Calculated properties

Ti2Mo2SeTe7 [P3m1], Bi substituting for Te (site 2 of 7), 1 in 21; r²SCAN+rVV10; energy of substitution 1.47 eV
Ta$_2$Ru$_5$As [Pbam]; GGA-PBEsol; incompressibility 282 GPa
HfPo(10$\bar{1}$0) [P6$_3$/mmc], slab thickness = 6.4 Å; HSEsol; electron affinity (EA) 3.58 eV
YRh$_2$B$_2$C(1 0 0) [I4/mmm], slab thickness = 9.4 Å; r²SCAN+SOC; electron work function 4.23 eV
Ti$_8$MoWRh$_6$ [I4/mmm]; GGA-PBEsol; atomic volume 14.7 Å3/atom
HfCo$_4$Ag [F$\bar{4}$3m], Rh$_\text{Co}$ defect, 1 out of 16; r²SCAN; lattice parameter a 6.862 angstrom; average bond length at the dopant site (6 nearest neighbors) 2.516 angstrom; relative change in volume per atom 1.399 %
AgFeZr$_2$F$_{11}$ [C2/m]; WC; maximum spin magnetic moment on a single atom 3.667 μ_B
Ti$_2$TaNbC$_4$(1 1 0) [P4mm], slab thickness = 4.4 Å; HSE; computed E$_{gap}$ 0.00 eV